Computed values

triclinic Ca1 Co5 O10 (space group No. 2) was studied in r2SCAN+U, where its bulk modulus equals 92 GPa. Within r2SCAN+U, MgNiP2O7 (space group Cc) is found to have a bulk modulus of 117 GPa. Within PBEsol, Sc2TlC (space group P63/mmc) is found to have a bulk modulus of 90 GPa. orthorhombic iridium oxide (space group No. 60) was studied in PBEsol, where its bulk modulus equals 265 GPa.